{"compound": "monoclinic hafnia", "system": "N_i center, net spin 0 μB at charge +3 and 1 μB at charge +2", "method": "DD-r2SCAN", "mass-weighted displacement ΔQ between the charge states (+3/+2) [amu^½ Å]": 2.67, "largest displacement of an atom between the charge states (+3/+2) [Å]": 0.15}
{"compound": "4H-SiC", "space_group": "P63mc", "system": "Cl on C's site next to interstitial O, 4H polytype, charge -1, Cs symmetry, local vibrational mode: the only one found about its light atoms", "method": "r2SCAN", "remark": "further local modes may be missing", "harmonic wavenumber [cm-1]": 1045, "harmonic wavenumber (¹⁸O in place of ¹⁶O at the defect's O) [cm-1]": 1023}
{"compound": "gaseous Sn(O)Me2", "system": "name: dimethyloxotin", "method": "ωB97M-V//ωB97X-D3(BJ)", "remark": "not checked against measurements", "vertical ionization energy [eV]": 8.50, "adiabatic electron affinity [eV]": 1.24}
{"compound": "cubic copper(I) oxide", "space_group": "Pn-3m", "system": "Al_Cu center", "method": "HSE06", "remark": "spin-orbit coupling matters here, and is left out", "transition level above valence band (+1/0) [eV]": 1.17, "transition level below conduction band (+1/0) [eV]": 0.86}
{"compound": "the reaction Mo(cyclo[CCHCHCHCH])* → Mo* + cyclo[CCHCHCHCH]* on Mo(111)", "method": "harmonic transition-state theory on optB88-vdW//rev-vdW-DF2", "remark": "the same calculation in rev-vdW-DF2 missed its lab check on barriers; the saddle has no imaginary mode on a rigid slab", "log10 of the forward rate constant in s⁻¹ (200 °C)": 5.0, "log10 of the forward rate constant in s⁻¹ (300 °C)": 6.3, "log10 of the forward rate constant in s⁻¹ (400 °C)": 7.3, "log10 of the backward rate constant in s⁻¹ (300 °C, per site at unit coverages)": 7.9}
{"compound": "rhombohedral indium gallium zinc oxide", "space_group": "R3m", "system": "B_Ga center, ordered model, charge +2, B relaxed off the site, no free-carrier scattering, 1e20 defects/cm³, averaged over directions", "method": "r2SCAN + T-matrix and Boltzmann transport", "remark": "this method missed its lab check on dopants that give free carriers; the defect's scattering is probably a little low; the real, disordered material conducts heat much less well", "lattice thermal conductivity at 200 K [W/(m K)]": 24.4, "lattice thermal conductivity at 400 K [W/(m K)]": 12.5, "lattice thermal conductivity at 600 K [W/(m K)]": 8.65}
{"compound": "gas-phase dissociative electron attachment e⁻ + SiCl3(dmp) → SiCl2(dmp)⁻ (as loosely held pieces) + Cl", "system": "dmp: 3-dimethylaminopropyl", "method": "r2SCAN-D4//ωB97X-D3(BJ)", "remark": "not checked against measurements", "thermochemical threshold energy at 0 K [eV]": 2.72}
{"compound": "interstitial C at the coincidence interface of Al3Sc(111) with Si-terminated 3C-SiC(111)", "system": "one solute atom per 1.16 nm², matched at 4:13 surface cells, rotated by 13.9°, SiC strained by 4.1% and 4.1%", "method": "r2SCAN", "remark": "not checked against measurements; an idealized interface, with no sites tried inside the SiC; the conductor would break within itself first", "free-surface segregation energy from an interstitial site in bulk Al3Sc (negative if bound) (solute on the Al3Sc fracture surface) [eV]": -0.67}
{"compound": "Ir(111) (clean surface)", "system": "C atom (bonded to H, N and C, and to Ir of the surface; one of 2 alike) of intact adsorbed pyridine, coverage 0.98 per nm²", "method": "r2SCAN+rVV10", "bond length C-H [Å]": 1.09, "bond length C-N [Å]": 1.40, "bond length C-C [Å]": 1.43, "bond length C-Ir (to the surface) [Å]": 2.20, "height above the adsorbate-free surface's top heavy atom [Å]": 2.1}
{"compound": "SiClOCH3* on Si-terminated TaSi2(10-12)", "method": "RPBE//rev-vdW-DF2", "remark": "the same calculation in rev-vdW-DF2 missed its lab check", "formation energy (against CH4(g), H2O(g), SiH4(g), HCl(g) and H2(g)) [eV]": 0.01}
{"compound": "TiN(100) (clean surface)", "system": "surface Ti atom (bonded to 5 N, and to Cl of the adsorbate; 0.1 Å below the adsorbate-free surface's top heavy atom; one of 4 alike) beside intact adsorbed HfCl4, coverage 0.86 per nm²", "method": "r2SCAN ΔSCF on r2SCAN+rVV10 geometries", "remark": "its lab check passed, but had no case like this; its calibration, in a metal, may not carry over", "core-level Ti 2p3/2 binding energy (from the Fermi level, calibrated to one measured line) [eV]": 454.77}
{"compound": "elementary step CH3N* + * → CH3* + N* on Ni(111)", "method": "r2SCAN+rVV10//rev-vdW-DF2", "remark": "not checked against measurements", "reaction energy (each species adsorbed separately) [eV]": 0.33}